First-principles data

crystal  functional  remark  result
non-crystalline Se55Ge25As14Te6  r2SCAN+rVV10  a learned potential made the glass  density 4.43 g/cm³
amorphous Hf92Si8 oxynitride with 16% N  r2SCAN+rVV10  a learned potential made the glass  density 9.26 g/cm³
amorphous Sn34Ga33Zn33 oxide  r2SCAN+rVV10  a learned potential made the glass  density 5.96 g/cm³
non-crystalline Te86Sn14  r2SCAN+rVV10  a learned potential made the glass  density 5.927 g/cm³; Young's modulus 21.065 GPa; mean coordination 2.677; mean bond length 2.924 Å; formation energy 0.039 eV/atom
a-Fe55B25Al20  r2SCAN  a learned potential made the glass  density 6.064 g/cm³; mean coordination 11.915; mean bond length 2.462 Å; formation energy -0.051 eV/atom
amorphous Al38Zr35Si27 oxide  r2SCAN+rVV10  a learned potential made the glass  density 3.79 g/cm³
non-crystalline Se62Sb31Ge7  r2SCAN+rVV10  a learned potential made the glass  density 5.05 g/cm³
non-crystalline Te61Ge33As6  a learned potential  -  density 5.307 g/cm³; number density 30.065 atoms/nm³; mean coordination 2.832
non-crystalline SiO2-B2O3-Al2O3 (molar ratio 88.3:7.3:4.5)  r2SCAN+rVV10  a learned potential made the glass  density 2.217 g/cm³; Young's modulus 61.788 GPa; mean coordination of the cations 3.875; mean bond length 1.603 Å; formation energy -2.931 eV/atom
non-crystalline S38Ge32Te30  r2SCAN+rVV10  a learned potential made the glass  density 4.08 g/cm³
non-crystalline Te58Ge27In15  r2SCAN+rVV10  a learned potential made the glass  density 5.60 g/cm³
a-Ni51Ta49  r2SCAN  a learned potential made the glass  density 13.8 g/cm³